Computed values

crystal, symmetry, system, theory, remark, result
Hf6PtGe2, "P31m, trigonal", -, HSE06 hybrid DFT, -, density of states within about 0.4 eV of the Fermi level 0.609 states/eV per atom
SrY3Zn4, P4/mmm, "neutral Sr-on-Y antisite (site 1 of 3), 32-atom cell", HSE06 hybrid DFT, -, density of states within about 0.4 eV of the Fermi level 0.582 states/eV per atom
Sr2TiRuO6, "P4/mmm, tetragonal", -, OFR2, -, density of states within about 0.4 eV of the Fermi level 0.367 states/eV per atom
MgYAuCu, F-43m, "Ni substituting for Au, 1 in 8", DFT (PBEsol), -, density of states within about 0.4 eV of the Fermi level 0.606 states/eV per atom
TaPd6Te, "P4/mmm, tetragonal", "V_Pd (q = 0) defect (next to 8 Pd, 2 Ta and 2 Te), 32 atoms per supercell", r2SCAN meta-GGA, -, density of states within about 0.4 eV of the Fermi level 0.478 states/eV per atom
Y3Si2, P4/mbm, "neutral Si vacancy, 30-atom cell", r2SCAN+rVV10, -, density of states within about 0.4 eV of the Fermi level 0.794 states/eV per atom
W2Mo13, "P-1, triclinic", "V_Mo (q = 0) defect (site 6 of 7), 30 atoms per supercell", r2SCAN meta-GGA, -, density of states within about 0.4 eV of the Fermi level 0.601 states/eV per atom
plutonium(III) hydride, "P6_3/mmc, hexagonal", "Hf_Pu defect, on 1 of 6 sublattice sites", HSE06 hybrid DFT, not the ground state, density of states within about 0.4 eV of the Fermi level 0.067 states/eV per atom; spin polarisation near the Fermi level 8.10 %; net spin moment of the cell 25 μB; largest spin moment on one atom 4.122 μB